First-principles data

crystal, symmetry, system, theory, result
tetragonal BaMg₂Si₂, I4/mmm, "Al incorporated on the Mg sublattice (Al(Mg)), substituted fraction x = 1/10", OFR2, density of states within about 0.4 eV of the Fermi energy 0.322 states/eV per atom
monoclinic TaV₅C₄, C2/m, -, MACE-MPA-0 (machine-learned potential), ΔHf -0.49 eV atom⁻¹